| Formula | Space group | Case | Theory | Result | expt. |
|---|---|---|---|---|---|
| ThTe2 | P-3m1 | - | r2SCAN+D4 | B0 19 GPa | - |
| LaAlBr₆ | P1̄ | - | r2SCAN meta-GGA | relative area of the most exposed facet family in the Wulff construction 74 % | - |
| BeWN₂ | P6₃mc | - | HSE06 hybrid DFT | net spin moment 0.0 Bohr magnetons per atom | - |
| tetragonal YC2 | I4/mmm | - | r2SCAN meta-GGA | shear modulus 47 GPa; Young's modulus E 124 GPa | - |
| HfGe | P2₁/m | - | r2SCAN meta-GGA | shear modulus 68 GPa; Young's modulus E 175 GPa | - |
| Pt₃In₃Sn₄(111) surface | Im3̄m | - | r2SCAN meta-GGA | E_vac − EF 4.2 eV | - |
| Ir₂CuGe | Fm3̄m | - | DFT (PBEsol) | net spin moment 0.0 Bohr magnetons per atom | - |
| Mg₃NiO₄ | Pm3̄m | neutral vacancy on the oxygen sublattice (V_O), in the oxygen-rich limit | r2SCAN+U | energy of formation 6.0 eV | - |
| Sc2MgZrAs4 | I4/mmm | (100) surface | r2SCAN meta-GGA | ionization energy 4.4 eV | - |
| ZnBeAlPN₄ | Pna2₁ | - | DD-r2SCANH with spin-orbit coupling | calculated bandgap 6.7 eV | - |
| theta-Al₂O₃ | - | - | r2SCAN meta-GGA | elongation of the equilibrium crystal habit 1.1; flatness of the crystal's equilibrium form 1.41; relative area of the most exposed facet family in the Wulff construction 47 %; area-averaged γ of the equilibrium crystal shape (ECS) 1.05 J/m2; E_form (5 nm NP) -3.197 eV/atom; Wulff shape sphericity Ψ 0.81 | Al2O3 (phase not stated): mean surface energy = 0.905 J/m² (polycrystal) |
| Ge2MoO6 | P21/c | - | r2SCAN+U | B0 247 GPa | - |